Calculated properties

germanium-I, In-As pair (In_Ge–As_Ge), in its lowest form at each charge by DD-r²SCAN -> lowest principal value of the elastic dipole (positive if it expands the crystal) (charge 0) 5.1 eV, middle principal value of the elastic dipole (positive if it expands the crystal) (charge 0) 5.7 eV, highest principal value of the elastic dipole (positive if it expands the crystal) (charge 0) 5.7 eV
aqueous conversion of [Hf(C2H4NO2)(OH)2(H2O)3]⁺ (pentagonal bipyramidal, singlet, ligand bound by 1 amine N and 1 carboxyl O) to [Hf(C2H4NO2)(OH)2(H2O)4]⁺ (dodecahedral, singlet, ligand bound by 1 amine N and 1 carboxyl O), balanced by liquid water; ligand, in any protonation state: glycinate by ωB97M-V/SMD//B3LYP-D4 with 12 explicit outer waters and a learned potential's vibrations (remark: not checked against measurements; unsure by about 10 kJ/mol) -> standard Gibbs energy change at 25 °C 19.0 kJ/mol
reaction Rh(MeCp)(chd)* → Rh(chd)* + (MeCp)* on Rh(111) precovered with 7.6 O per nm², 1.57 nm² cell, chd: 1,3-cyclohexadiene by r²SCAN+rVV10//rev-vdW-DF2 (remark: the same calculation in rev-vdW-DF2 missed its lab check on clean surfaces' barriers; the layer has a lower arrangement that the search missed; the energy of spin polarization is rev-vdW-DF2's; the search may have missed a lower arrangement of the layer; any barrier to entering the layer is left out; the slab's lower magnetic state isn't used) -> energy of the transition state relative to the gas-phase reactant -0.34 eV
hydroxylated rutile SnO₂(110) with 4.7 terminal and 4.7 bridging OH per nm², O atom (in C2F3O2; bonded to C, and to Sn of the surface) of the adsorbed product of the step OH* + CF3COOH → O2CCF3* + H2O, coverage 0.78 per nm² by HSE06 ΔSCF on r²SCAN+rVV10 geometries (remark: its lab check passed, but had no case like this; the product may have lower forms) -> core-level O 1s binding energy (from the vacuum level of the adsorbate-free surface, calibrated to one measured line) 537.58 eV, core-level O 1s binding-energy shift (relative to the substrate's own line) 1.55 eV
non-crystalline In-Zn oxide of metal composition In:Zn = 2:1, O atom (bonded to 2 In and 2 Zn; 3.89 Å from the defect) at an O vacancy holding one H (charge +1; as H on metal; the missing O was bonded to 3 In and 1 Zn; nearest metals In at 2.1 Å, In at 2.2 Å, In at 2.5 Å, Zn at 2.7 Å and In at 3.6 Å) by r²SCAN (remark: not checked against measurements; a learned potential made the glass; includes a lasting rearrangement of the glass; without the cell's charged background, about 0.2 eV higher per unit of positive charge; with the core hole its sign may differ) -> initial-state O 1s binding-energy shift (relative to its element's mean in the defect-free film) 0.40 eV, initial-state O 1s binding-energy shift (relative to the same atom without the defect) -0.06 eV
Si dangling bond (three O back bonds) near the SiO₂/Si(001) interface (model 3), 3.6 Å into the amorphous SiO2 from interface 2, total charge 0, reaction: Si• + H2O → Si-OH + H by r²SCAN (remark: one path at one site in one model; the bonds that change differ from those named; not checked against measurements) -> energy of the transition state relative to the neutral dangling bond alone and H2O in the gas -0.02 eV
4H-silicon carbide (P6₃mc), Sc-P pair (Sc_Si–P_C), 4H polytype, charge +1, spin 1/2, on the quasi-cubic site of C and the quasi-cubic site of Si, about Cs symmetry, nucleus: C with 3 Si at 1.83 to 1.85 Å and 1 Sc at 2.07 Å, 3.68 Å from the atom with the most spin, mean of 2 alike by PBEsol on HSE06 geometries (remark: rough, as it's sensitive to the k-mesh) -> isotropic ¹³C hyperfine coupling a 1.61 MHz, axial ¹³C hyperfine coupling b (A∥ = a + 2b) 3.31 MHz
amorphous In-Zn oxide (In:Zn = 1:5), metal with a share of the trapped electrons at an O vacancy (charge 0) by r²SCAN (remark: such values missed their lab check, which had only other elements; a learned potential made the glass; some sites may ionize in a larger cell; some sites include a lasting rearrangement of the glass) -> size of the quadrupole coupling C_Q of ¹¹⁵In (mean over 11 sites where that is In) 207 MHz, size of the quadrupole coupling C_Q of ¹¹⁵In (lowest of 11 sites where that is In) 84 MHz, size of the quadrupole coupling C_Q of ¹¹⁵In (highest of 11 sites where that is In) 345 MHz, scatter (1σ) of the size of the quadrupole coupling C_Q of ¹¹⁵In (over 11 sites where that is In) 98 MHz, size of the quadrupole coupling C_Q of ¹¹⁵In (mean over the 5 sites where it's bonded to 3 O) 284 MHz, size of the quadrupole coupling C_Q of ¹¹⁵In (mean over the 5 sites where it's bonded to 4 O) 147 MHz
SiH2Cl2 adsorbed on β-Si3N4(0001) with 6.0 Si-H and 6.0 NH per nm², coverage 0.67 per nm², intact by r²SCAN+rVV10 (remark: not checked against measurements) -> adsorption energy (negative if bound) -0.41 eV
single Sn adatom at an A step (with a square microfacet) of Os(0001) by RPBE (remark: the same calculation in r2SCAN+rVV10 missed its lab check on metal adatoms) -> adsorption energy at the step's foot, from the free atom (negative if bound) -4.893 eV
reaction Ir(acac)3(g) + 3/4 B2H6(g) → Ir(s) + 3/2 BH2OC(CH3)(CHC(CH3)(O))(g) + 3 C2H4(g) + 3/2 CO2(g), acac: acetylacetonate by rev-vdW-DF2 (remark: this method missed its lab check, putting depositions too far uphill) -> electronic reaction energy -0.38 eV, reaction free energy with each gas at 1 bar (200 °C) -3.89 eV, reaction free energy with each gas at 1 bar (300 °C) -4.56 eV, reaction free energy with each gas at 1 bar (400 °C) -5.23 eV
F-43m AlAs containing 6.8×10²⁰ cm⁻³ of C_Al defects (3.12% of Al sites), periodic array of neutral dopants, at the undoped r2SCAN lattice, no spin-orbit coupling by TASK on r²SCAN geometries (remark: not checked against measurements) -> calculated mean energy of the majority-spin impurity band in the gap (above the valence band edge) 1.39 eV, calculated bottom of the majority-spin impurity band in the gap (above the valence band edge) 1.09 eV, calculated top of the majority-spin impurity band in the gap (above the valence band edge) 1.47 eV, filling of the majority-spin impurity band in the gap 96 %, share on C of the majority-spin impurity band in the gap 25 %, share on C's neighbors of the majority-spin impurity band in the gap 45 %